Formula & Space group & System & Theory & Remark & Isotropic ²⁹Si hyperfine coupling a [MHz] & Axial ²⁹Si hyperfine coupling b (A∥ = a + 2b) [MHz] \\
\hline
diamond cubic Si & No. 227 & interstitial Y (Y$_\text{i}$), charge +2, spin 1/2, about C3v symmetry, nucleus: Si with 4 Si at 2.35 Å, 5.99 Å from the atom with the most spin, mean of 3 alike & DFT-HSE06 & the isotropic part lacks core polarization & -16.0 & -0.62 \\